Within DFT (r2SCAN), GdLaN2 (space group R-3m) is found to have a maximum zone-centre phonon frequency ω_max of the modelled cell of 510.7 cm⁻¹ and a largest local magnetic moment (spin contribution) of 6.984 μ_B.